First-principles data

Zr2PtNi2 [P4/mbm], (100)-oriented surface, slab thickness = 3.4 Å | HSE06 (remark: doubtful) | DOS within ~0.2 eV of E_F: 0.683 states/eV per atom
TiNiSb [F-43m], (110)-oriented surface, slab thickness = 10.4 Å | r2SCAN | DOS within ~0.2 eV of E_F: 0.578 states/eV per atom
Z-phase TaCrN [P4/nmm] | TM | DOS within ~0.2 eV of E_F: 0.353 states/eV per atom
RuNi4Al5 [P4/mmm], (110)-oriented surface, slab thickness = 8.3 Å | GAM | DOS within ~0.2 eV of E_F: 0.592 states/eV per atom
Sc3GeS2, slab cut parallel to the (001) plane, thickness ≈ 11 Å, indexed as {110} in the underlying cubic cell | PBEsol | DOS within ~0.2 eV of E_F: 0.396 states/eV per atom
CaNiGe [P4/nmm], (100)-oriented surface, slab thickness = 10.3 Å | SCAN+rVV10 | DOS within ~0.2 eV of E_F: 0.765 states/eV per atom
Mg3Y3Au2Cu [P-62m], (10-10)-oriented surface, slab thickness = 19.6 Å | PBEsol | DOS within ~0.2 eV of E_F: 0.839 states/eV per atom
BaNiGa2 [R-3m], (11-20)-oriented surface, slab thickness = 4.1 Å | r2SCAN | DOS within ~0.2 eV of E_F: 0.819 states/eV per atom